According to HSE06, Ba$_{2}$Ca$_{2}$SbTe$_{2}$Cl (space group No. 139) (remark: doubtful: the cell and its end members may not have kept one structure) has a mixing energy relative to Ba$_{4}$SbTe$_{2}$Cl and Ca$_{4}$SbTe$_{2}$Cl in the I4/mmm structure of 47.71 meV per atom.